With optB86b-vdW, we obtain for Al17As15S48 in Cm (no spin) a theoretical density of 3.01 g/cm^3. With r2SCAN meta-GGA, we obtain for orthorhombic Nb3B4 in #71 a theoretical density of 7.30 g/cm^3, a decomposition energy ΔE_d (compound minus competing phases) of -6 meV per atom, a cohesive energy of 7.13 eV/atom and an electronic density of states at the Fermi level N(E_F) of 0.28 per eV per atom. In experiments on Nb3B4 (Immm), the density is 7.33 g/cm³ (D7b, orthorhombic). With r2SCAN+rVV10, we obtain for MgHgSnSe4 in I-4 a theoretical density of 5.64 g/cm^3, a decomposition energy ΔE_d (compound minus competing phases) of 40 meV per atom and a cohesive energy of 3.05 eV/atom. With r2SCAN+rVV10, we obtain for scheelite-type KReO4 a theoretical density of 4.91 g/cm^3, a decomposition energy ΔE_d (compound minus competing phases) of -206 meV per atom and a cohesive energy of 5.40 eV/atom. In experiments on it, the density is 4.68 g/cm³ (tetragonal). Calculations on Ni3Sn-type LaAl3 in #194 with r2SCAN meta-GGA yield a theoretical density of 4.08 g/cm^3, a decomposition energy ΔE_d (compound minus competing phases) of -29 meV per atom, a cohesive energy of 4.16 eV/atom and an electronic density of states at the Fermi level N(E_F) of 0.34 per eV per atom. In experiments on it, the density is 4.12 g/cm³ (X-ray density). With r2SCAN meta-GGA, we obtain for rhombohedral LaNbN2 in #166 a theoretical density of 7.97 g/cm^3, a decomposition energy ΔE_d (compound minus competing phases) of 104 meV per atom, a cohesive energy of 6.34 eV/atom and an electronic density of states at the Fermi level N(E_F) of 0.45 per eV per atom. With r2SCAN meta-GGA, we obtain for SrFeIrO6 in P312 a theoretical density of 6.07 g/cm^3, a decomposition energy ΔE_d (compound minus competing phases) of 13 meV per atom and a cohesive energy of 4.99 eV/atom. Calculations on orthorhombic Pd2S3 in #59 with r2SCAN+rVV10 yield a theoretical density of 4.84 g/cm^3, a decomposition energy ΔE_d (compound minus competing phases) of 85 meV per atom and a cohesive energy of 3.93 eV/atom. With r2SCAN meta-GGA, we obtain for rhombohedral Ni3(O2)4 in #148 a theoretical density of 5.02 g/cm^3, a cohesive energy of 3.89 eV/atom and an electronic density of states at the Fermi level N(E_F) of 0.30 per eV per atom. With r2SCAN meta-GGA, we obtain for Ba2CaSeO6 in Fm-3m a theoretical density of 5.89 g/cm^3, a decomposition energy ΔE_d (compound minus competing phases) of -58 meV per atom and a cohesive energy of 4.95 eV/atom. Calculations on InHf3N2 in P63/mmc with DFT-LDA yield a theoretical density of 13.10 g/cm^3, a decomposition energy ΔE_d (compound minus competing phases) of 29 meV per atom and an electronic density of states at the Fermi level N(E_F) of 0.46 per eV per atom. With r2SCAN+rVV10, we obtain for triclinic K2CoCr4O14·2H2O in #2 a theoretical density of 2.89 g/cm^3, a decomposition energy ΔE_d (compound minus competing phases) of 11 meV per atom and a cohesive energy of 4.55 eV/atom.